Computed values

Q: What does LAK on r2SCAN geometries give for a Ga atom (with a share of the trapped electrons; neighbours O at 1.88, 1.93 and 2.01 Å; nearest metal Zn at 2.54 Å; 1.52 Å from the defect) at an O vacancy (charge 0; the missing O was bonded to 1 In, 2 Ga and 1 Zn; nearest metals Ga at 1.5 Å, Zn at 1.8 Å, In at 2.3 Å, Ga at 2.8 Å and Zn at 3.1 Å) in amorphous 1:4:1 indium-gallium-zinc oxide (remark: such values missed their lab check; a learned potential made the glass)?
A: The nuclear quadrupole coupling constant C_Q of ⁷¹Ga is -27.8 MHz and the asymmetry parameter of the nuclear quadrupole interaction is 0.45.

Task: estimate the RPBE ΔSCF on r2SCAN+rVV10 geometries result for an I atom (bonded to H, and to 3 Rh of the surface) of intact adsorbed HI on adsorbate-free Rh(111) (surface coverage 1.01 nm⁻²) (remark: not checked against measurements; at best metastable, as a reacted form is lower).
Answer: I 3d5/2 binding energy shift relative to I bonded to H in gas-phase HI (work function of the adsorbate-free surface added) -1.81 eV

Q: What does LAK on r2SCAN geometries give for a Ga atom (bonded to 4 O; to 5 O without the defect; 2.16 Å from the defect) at an O vacancy (charge +2; the missing O was bonded to 3 Ga; nearest metals Ga at 1.9 Å, Ga at 2.2 Å, Ga at 2.8 Å, Ga at 3.0 Å and Ga at 3.3 Å) in a-InGaO (In:Ga = 1:5) (remark: such values missed their lab check; a learned potential made the glass; includes a lasting rearrangement of the glass)?
A: The nuclear quadrupole coupling constant C_Q of ⁷¹Ga is -15.3 MHz.

Q: What does r2SCAN+rVV10 give for a C atom (in C8H24HfN4; bonded to 3 H and N; C-N 1.48 Å; one of 2 alike) of reacted Hf(NMe2)4 (turned into C8H24ClHfN4 (with Cl from the slab, on Si)) on chlorine-passivated Si0.5Ge0.5(100)-2×1 surface (one Cl on each dimer atom) (surface coverage 0.82 nm⁻²) (remark: one random arrangement of the alloy; other products may be lower)?
A: The shortest C-H bond distance is 1.08 Å, the longest C-H bond distance is 1.10 Å and the height above the topmost non-hydrogen atom of the adsorbate-free surface is -0.3 Å.

Task: estimate the r2SCAN-D4/SMD//B3LYP-D4 result for aqueous Si–N bond breaking in Si(NH2)F2–N(SiH3)2 (model cluster for silicon nitride) by the HO2⁻ ion without breaking its O–O bond (associative pathway, 3 additional explicit waters, etchant concentration 1 mol/L) (remark: this method missed its lab check).
Answer: reactant-complex free energy at 25 °C, referenced to the free reactants 20.5 kJ mol⁻¹, relative free energy ΔG of the adduct IM1 at 25 °C (separated reactants taken as zero) -34.8 kJ mol⁻¹, Gibbs free energy of TS2 (2 H transfers) relative to the separated reactants at 25 °C -15.4 kJ mol⁻¹, Gibbs energy ΔG of the 2nd intermediate (addition complex) relative to the infinitely separated reactants at 25 °C -18.8 kJ mol⁻¹, Gibbs energy ΔG at 25 °C of the third intermediate (an adduct) referenced to infinitely separated reactants -10.6 kJ mol⁻¹ and ΔG(separated reactants → adduct Int4) at 25 °C -63.4 kJ mol⁻¹

Task: estimate the hybrid DFT (HSE06) result for interstitial O near the interface of monoclinic HfO2(001) on amorphous SiO2 (0.1 Å into the amorphous SiO2 from interface 2, bonded to 2 Si at charge 0, bonded to 2 Si at charge -2, Fermi level at the VBM of monoclinic HfO2, against O2 molecules) (remark: one site in one model; the defect moves or rebonds away from this site; its depth differs with its charge; not checked against measurements).
Answer: E_form(q = -1) 3.93 eV

Task: estimate the LAK on r2SCAN geometries result for an O atom (bonded to 3 Ga; 3.28 Å from the defect) at an O vacancy (charge +2; the missing O was bonded to 4 Ga; nearest metals Ga at 2.1 Å, Ga at 2.2 Å, Ga at 2.3 Å, Ga at 2.5 Å and Ga at 3.4 Å) in amorphous Ga2O3 (remark: such values missed their lab check; a learned potential made the glass; the sign means little, as η is near 1).
Answer: ¹⁷O quadrupolar coupling constant C_Q 5.05 MHz

Task: estimate the DD-PBE0 on HSE06 geometries result for Al on Si's site next to C on Si's site in 4H-SiC (P63mc) (4H polytype, charge 0, spin 1/2, on the quasi-cubic site of Si and the quasi-cubic site of Si, about C1 symmetry).
Answer: total spin population on the Al atoms 0.04 electrons, total spin population on the C atoms 0.92 electrons and total spin population on the Si atoms 0.04 electrons

Task: estimate the DFT (r2SCAN) result for an O atom (neighbours Ga at 1.86 Å (which has 4 O), Ga at 1.89 Å (3 O), Zn at 1.98 Å (4 O); 3.79 Å from the defect) at an O vacancy holding one H (charge 0; as H on metal; the missing O was bonded to 2 Ga and 1 Zn; nearest metals Ga at 1.8 Å, Ga at 1.9 Å, Zn at 3.3 Å, Ga at 3.3 Å and Ga at 3.3 Å) in a-GaZnO (Ga:Zn = 2:1) (remark: a learned potential made the glass; the structure isn't a minimum in HSE06; it may ionize in a larger cell; this form is never the stable one in HSE06).
Answer: s-like net spin within the atom's PAW radius 0.010 electrons and p contribution to the atom's net spin in its projector augmented-wave (PAW) sphere 0.053 electrons

Q: What does r2SCAN+rVV10 give for one Mn atom on free-standing monolayer 1T-SnS2 with one S vacancy in the upper face (at the transition state for passing through)?
A: The sheet deformation energy is 4.22 eV.

Q: What does transition-state theory on HSE06-D3(BJ)//r2SCAN+rVV10 give for the reaction NH3(g) → NH2* + H* (dissociative adsorption; NH2 goes to the Ga atom and H to the N atom) at two top atoms that face each other across a trough (bare Ga and bare N) on clean (10-10) face of GaN (in-plane supercell area 1.32 nm²) (remark: r2SCAN+rVV10 missed its lab check on barriers)?
A: The log10[k(700 °C)/s⁻¹], starting from the adsorbed state is 12.4, the log10[k(900 °C)/s⁻¹], starting from the adsorbed state is 12.5 and the log10[k(1100 °C)/s⁻¹], starting from the adsorbed state is 12.6.

Task: estimate the hybrid DFT (HSE06) result for cobalt in an interstitial position (Co_i) in c-Si (charge 0, spin 1/2, about D3d symmetry, nucleus: Si with 4 Si at 2.36 Å, 5.88 Å from the atom with the most spin, mean of 2 alike) (remark: not HSE06's ground state; the isotropic part lacks core polarization).
Answer: A_iso(²⁹Si) -1.26 MHz and anisotropic part b of the silicon-29 hyperfine interaction (where A∥ = a + 2b) -0.37 MHz

Q: What does PBE0-D3(BJ)//ωB97X-D3(BJ) give for an intermediate in the gas-phase ligand metathesis MoO2Cl2 + BBr3 → MoO2BrCl + BBr2Cl (spin multiplicity 1, containing both the breaking and the forming bonds) (remark: not checked against measurements)?
A: The ΔH(298 K) relative to separated reactants is 18.3 kJ mol⁻¹.

Q: What does DFT (r2SCAN) give for an ordered alloy formed by replacing 1 out of every 16 Ru atoms with P in Ru (P6_3/mmc) (neutral Ru15P cell of symmetry Pm, in tension along [0001], other stresses relaxed) (remark: run without spin, though a magnetic state lies lower at the highest stress; the cell distorts with no load, and only one orientation of that was followed)?
A: The ε_trans (⊥ load, ⊥ [2-1-10]) at ε_axial = +1% is -0.3 %, the ε_trans (⊥ load, ⊥ [2-1-10]) at ε_axial = +2.5% is -0.6 %, the ε_trans (⊥ load, ⊥ [2-1-10]) at ε_axial = +5% is -1.1 %, the ε_trans (⊥ load, ⊥ [2-1-10]) at ε_axial = +7.5% is -1.4 %, the ε_trans (⊥ load, ⊥ [2-1-10]) at ε_axial = +8.8% is -1.6 % and the ε_trans (⊥ load, ⊥ [2-1-10]) at ε_axial = +10% is -1.8 %.

Q: What does DFT (r2SCAN) give for an extra Fe atom in hydrogenated amorphous silicon carbonitride (SiCN:H) with 39% H (charge +3, mean over cells' lowest sites) (remark: this method missed its lab check; the glass is a bond-switching model; charge or spin leaves the guest in some cells; an electronic state is unsure)?
A: The shortest interatomic distance from Fe is 1.88 Å.

Task: estimate the HSE06 ΔSCF on r2SCAN geometries result for an In atom (neighbours O at 2.01, 2.05, 2.10, 2.20, 2.23 and 2.59 Å; nearest metal In at 3.07 Å) in a-InGaO (In:Ga = 1:2) (undefected host, quenched structure no. 3) (remark: not checked against measurements; a learned potential made the glass).
Answer: In 3d chemical shift in binding energy, referenced to the average of all In sites in the defect-free film 0.06 eV

Task: estimate the TASK on r2SCAN geometries result for β-Ga2O3 (space group C2/m) doped with 1.6×10²¹ cm⁻³ Se (4.17% substitution on the Ga sublattice) (charge-neutral periodic doping, site bonded to 4 oxygen atoms, cell fixed to the undoped r2SCAN lattice, dopant site symmetry m, no spin-orbit interaction) (remark: not checked against measurements; another form is close in energy, and other methods may prefer it).
Answer: calculated ε̄_p(min) − EV of the in-gap Se p level, minority spin 3.34 eV, calculated minority-spin Se p gap-level bottom above the VBM 3.31 eV, calculated top of the minority-spin Se p level in the gap above the valence band edge 3.37 eV, occupation of the in-gap Se p level in the minority-spin channel 0.0 % and fraction of the minority-spin Se p in-gap state localized on Se 54 %

Task: estimate the r2SCAN+rVV10//rev-vdW-DF2 result for the reaction Ni(iPr-amd)2* → Ni(CH3CH(CH3)NC(CH3)NC(CH3)CH3)(iPr-amd)* + H* on Al/Ni-terminated NiAl(110) precovered with 4.9 C2H5 per nm² (1.64 nm² cell, iPr-amd: N,N'-diisopropylacetamidinate) (remark: the same calculation in rev-vdW-DF2 missed its lab check on clean surfaces' barriers; the barrier may be too high, as the path starts above the reactants' lowest state).
Answer: forward barrier Ea,fwd, referenced to the adsorbed reactant 1.62 eV and ETS relative to the gas-phase reactant 0.62 eV

Q: What does RPBE//rev-vdW-DF2 give for HI adsorbed on Ni/Si-terminated NiSi(111) precovered with 6.0 I per nm² (1.16 nm² cell) (remark: the same calculation in rev-vdW-DF2 missed its lab check on clean surfaces; an adsorbed state may be short-lived)?
A: The E_ads (negative if bound) is 0.07 eV and the change in adsorbate binding energy from the clean surface (positive = weakened, negative = strengthened) is 0.01 eV.

Q: What does binary-encounter-Bethe (BEB) theory on G0W0 levels//ωB97X-D3(BJ) give for gaseous WOCl4 (name: tetrachlorooxotungsten) (remark: not checked against measurements)?
A: The maximum total electron-impact ionization cross section is 19.0 Å² and the position of the maximum in the electron ionisation cross-section is 73 eV.

Task: estimate the r2SCAN+rVV10 result for SiMe3Cl adsorbed on GaAs(110), with one OH on each top Ga and one H on each top As (molecular adsorption, coverage 0.74 nm⁻²) (remark: the surface is metastable, as it has a lower form; at best metastable, as a reacted form is lower in r2SCAN+rVV10).
Answer: shortest H···Cl hydrogen-bond distance (surface O-H donor) 2.50 Å and largest Δr(Si–Cl) upon adsorption 0.040 Å

Q: What does PBEsol on HSE06 geometries give for a tantalum dopant on an aluminum site (Ta_Al) in alpha-Al2O3 (R-3c) (charge +1, spin 1/2, about C1 symmetry, nucleus: Al with 6 O at 1.85 to 1.98 Å, 3.59 Å from the atom with the most spin) (remark: the isotropic part lacks core polarization)?
A: The ²⁷Al Fermi contact coupling A_iso is 21.0 MHz and the axial part b of the aluminum-27 hyperfine interaction (A∥ = A_iso + 2b) is 1.16 MHz.

Q: What does DFT (r2SCAN) give for an O atom (bonded to 3 Zn at 1.89 to 1.91 Å) in amorphous 2:1:3 indium-gallium-zinc oxide (undefected host, quenched structure no. 7) (remark: such values missed their lab check; a learned potential made the glass)?
A: The ¹⁷O quadrupolar coupling constant C_Q is 4.46 MHz and the asymmetry parameter of the nuclear quadrupole interaction is 0.54.

Q: What does r2SCAN on HSE06 geometries give for a tin–zirconium defect pair (Sn_Hf–Zr_Hf) in monoclinic HfO2 (P2_1/c) (charge -1, spin 1/2, about C1 symmetry, nucleus: Zr with 7 O at 2.02 to 2.27 Å, part of the defect, 3.87 Å from the atom with the most spin) (remark: this charge is never the stable one)?
A: The CQ(⁹¹Zr) is -26.6 MHz and the net unpaired spin inside the atomic Voronoi polyhedron is 0.021 electrons.